Simulation summary

[GGA-PBEsol] WMoS3Se [Cm], Re substituting for Mo (next to 5 S and 1 Se), 1 in 4 (remark: doubtful: it includes the strain energy of another functional's geometry): energy of substitution = 1.7 eV
[SevenNet-0+D3(BJ) (machine-learned potential)] In2Ga2S3Se [P3m1], Cl substituting for S (site 3 of 3), 1 in 12: energy of substitution = -0.4 eV
[GGA-PBEsol] Ag3CdSnZn3 [Pmm2], point defect Sb_Sn, substitution level 1/4: energy of substitution = 0.3 eV
[rev-vdW-DF2] TiPtSe4 [P-3m1], S substituting for Se (next to 3 Ti), 1 in 16 (remark: doubtful: it includes the strain energy of another functional's geometry): energy of substitution = -0.5 eV
[PET-OMat-S+D3(BJ) (machine-learned potential)] SSe3W2 [P3m1], point defect Br_S, substitution level 1/4: energy of substitution = 1.3 eV
[SevenNet-0 (machine-learned potential)] beta-Ga2O3 [C2/m], point defect F_O (site 1 of 3), substitution level 1/18: energy of substitution = 0.5 eV
[PET-OMat-S (machine-learned potential)] HfO4Zr [P-4m2], point defect Ti_Zr, substitution level 1/4: energy of substitution = 1.5 eV
[GGA-PBEsol] In4GaAlN6 [P3m1], S substituting for N (site 4 of 6), 1 in 18 (remark: doubtful): energy of substitution = 0.6 eV